defect chalcopyrite CdGa₂Se₄, +4.5% biaxial strain in the (001) plane; PBEsol; hole mass (harmonic mean over directions): 0.793 m_e; energy relative to the unstrained cell: 11.66 meV/atom; mean in-plane stress, positive in tension: 1.567 GPa
lutetium niobium oxide (LuNbO₄) in P4̄m2; PBEsol; hole mass (harmonic mean over directions): 1.450 m_e
BiPS₄ in Cmcm; LDA; hole mass (harmonic mean over directions): 1.142 m_e
barium titanium oxide (BaTiO₃) in Amm2; PBEsol (remark: doubtful); hole mass (harmonic mean over directions): 1.197 m_e
ordered MoS₀.₂₅Se₁.₇₅ in P3m1, +1.6% biaxial strain in the (0001) plane; PBE+D3(BJ); hole mass (harmonic mean over directions): 0.916 m_e; energy relative to the unstrained cell: 6.583 meV/atom; mean in-plane stress, positive in tension: 3.449 GPa
indium aluminum gallium phosphide (In₃AlGa₂P₆) in P31m, +2% biaxial strain in the (0001) plane; r2SCAN+D3(BJ); hole mass (harmonic mean over directions): 0.274 m_e; energy relative to the unstrained cell: 9.393 meV/atom; mean in-plane stress, positive in tension: 3.207 GPa
NaHTeO₄ in P2₁/c; LAK (remark: doubtful); hole mass (harmonic mean over directions): 4.729 m_e
Rb2FCl in P4/mmm; PBEsol (remark: doubtful); hole mass (harmonic mean over directions): 4.177 m_e
zinc-blende BP in F-43m; LDA; hole mass (harmonic mean over directions): 0.280 m_e
zirconium platinum sulfide (ZrPtS₄) in P2/m; PBE+D3(BJ); hole mass (harmonic mean over directions): 0.517 m_e
hexagonal CdS; WC; hole mass (harmonic mean over directions): 0.308 m_e [measured: hole mass 0.8 m_e (density-of-states)]
Rb2Ge2Br3I3 in Cm, on the lattice of Cs2Ge2Br3I3; PBE+D3(BJ); hole mass (harmonic mean over directions): 0.060 m_e
ordered Sn₀.₂Si₀.₈C in R3m, +3% biaxial strain in the (0001) plane; LAK; hole mass (harmonic mean over directions): 0.644 m_e; energy relative to the unstrained cell: 30.55 meV/atom; mean in-plane stress, positive in tension: 13.48 GPa
CdSiMoO₆ in P312; TPSS (remark: doubtful); hole mass (harmonic mean over directions): 1.113 m_e
Mg2CdZn2O5 in R3m, +2% uniaxial strain along [11-20], other dimensions held; LDA; hole mass (harmonic mean over directions): 0.911 m_e
lithium copper indium telluride (LiCuIn₂Te₄) in I4̄, +3% biaxial strain in the (001) plane, other dimensions held; optB88-vdW; hole mass (harmonic mean over directions): 0.198 m_e
ordered Ge₀.₅Si₀.₅O₂ in I4̄; PBE (remark: doubtful); hole mass (harmonic mean over directions): 5.347 m_e
ordered CdS₀.₆Se₀.₄ in Cm; RPBE+D3; hole mass (harmonic mean over directions): 0.262 m_e
WSeS in P-6m2, -0.75% uniaxial strain along [11-20]; GFN1-xTB (tight binding); hole mass (harmonic mean over directions): 0.735 m_e; energy relative to the unstrained cell: 0.604 meV/atom; uniaxial stress, positive in tension: -1.455 GPa
6H-SiC; PBE; hole mass (harmonic mean over directions): 0.611 m_e [measured: hole mass 1 m_e (6H)]
strontium zirconium tin oxide (Sr₂ZrSnO₆) in I4/m; PBEsol (remark: doubtful); hole mass (harmonic mean over directions): 2.318 m_e
silver gold yttrium oxide (AgAuY₂O₄) in P6̄m2; revPBE (remark: doubtful); hole mass (harmonic mean over directions): 0.789 m_e
MgCd2Zn3O6 in P3m1, +1% biaxial strain in the (0001) plane; LDA (remark: doubtful: the gap is so narrow that the bands may be inverted); hole mass (harmonic mean over directions): 0.431 m_e
ordered W₀.₅Mo₀.₅O₃ in P4/n, -2.25% uniaxial strain along [100], other dimensions held; vdW-DF-cx (remark: doubtful); hole mass (harmonic mean over directions): 0.829 m_e